Calculations on Al on Si's site next to As on Si's site in α-quartz SiO2 (space group P3221) (charge -1, spin 1/2, about C1 symmetry, nucleus: O with 1 Si at 1.61 Å and 1 As at 1.85 Å, 1.85 Å from the atom with the most spin) with hybrid DFT (HSE06) (remark: this charge is never the stable one) yield an isotropic hyperfine interaction with the oxygen-17 nucleus of -138 MHz, an anisotropic ¹⁷O hyperfine coupling constant b (A∥ = a + 2b) of -36.8 MHz, a nuclear quadrupole coupling constant of ¹⁷O of -5.61 MHz, a quadrupolar asymmetry parameter η$_Q$ of 0.77, an atomic spin population (Voronoi partitioning) of 0.217 electrons and a site-projected net spin of s character (PAW sphere) of 0.017 electrons.